Computed values

La8Au2Zn (C2/m, #12)
functional: r²SCAN
La 5d electron count per atom (filled states): 2.4
centroid of the occupied La 5d PDOS (EF = 0): -1.24 eV
La 4f electron count per atom (filled states): 0.1
centroid of the occupied La 4f PDOS (EF = 0): -1.02 eV
Au 5d electron count per atom (filled states): 9.4
centroid of the occupied Au 5d PDOS (EF = 0): -4.97 eV

WNiIr2 (I4/mmm, #139)
functional: r²SCAN
W 5d electron count per atom (filled states): 4.8
centroid of the occupied W 5d PDOS (EF = 0): -3.69 eV
Ni 3d electron count per atom (filled states): 8.8
centroid of the occupied Ni 3d PDOS (EF = 0): -1.92 eV
Ir 5d electron count per atom (filled states): 7.9
centroid of the occupied Ir 5d PDOS (EF = 0): -3.67 eV